Task: estimate the PET-MAD-S 1.6 (machine-learned potential) result for FrRbK2Cl4 in P2/m.
Answer: volume 36 Å³/atom

Q: What does r2SCAN give for a (112̄0)-oriented surface of MgCd₄Se₂Te₃ in R3m (4.5 Å thick film)?
A: The electron affinity is 3.4 eV.

Task: estimate the PBEsol+D3(BJ) result for a (110)-oriented surface of LaUAs₂ in P4/mmm (11.8 Å thick film) (remark: doubtful: it includes the strain energy of another functional's geometry).
Answer: surface energy 1.3 J/m2

Q: What does r2SCAN give for MoSn₂O₆ in P4₂/mnm?
A: The volume is 12 Å³/atom.

Task: estimate the PBEsol result for a (001)-oriented surface of IrAsTe in P2₁3 (12.3 Å thick film).
Answer: surface energy 1.3 J/m2

Task: estimate the vdW-DF-cx result for Co₂Cu₅ in I4/mmm.
Answer: density of states within about 0.2 eV of the Fermi level 0.676 states/eV per atom, spin polarisation near the Fermi level -52.52 % and largest spin moment on one atom 1.483 μB

Task: estimate the M06-SX result for BaTiO3 in Amm2.
Answer: calculated widest gap near the Fermi level 4.192 eV and calculated gap between filled and empty levels 4.192 eV
As measured, BaTiO3 (P4mm) has a band gap of 3.3 eV.

Q: What does r2SCAN+D3(BJ) give for MgIn3Ga2O8 in Imm2 (remark: doubtful: it includes the strain energy of another functional's geometry)?
A: The formation energy is -2.0 eV/atom.

Task: estimate the PBE0 result for Ta2NbSbO10 in Pm.
Answer: calculated band gap 4.2 eV

Q: What does r2SCAN give for a (110)-oriented surface of Heusler Co₂MnGa in Fm3̄m (6.0 Å thick film) (remark: doubtful: it includes the strain energy of another functional's geometry)?
A: The surface energy is 2.2 J/m2.

Q: What does HSE06 give for the Vac(Nb) (q = 0) defect in Sr₂LaNbN₄ in Pmn2₁ (periodic cell with 32 atoms)?
A: The mean outward shift of the defect site's first shell of neighbours is 0.385 Å and the largest shift of a host atom is 0.684 Å.

Q: What does HSE06 give for a (001)-oriented surface of ScAgSe₂ in P2₁2₁2₁ (6.5 Å thick film)?
A: The electron affinity is 3.9 eV.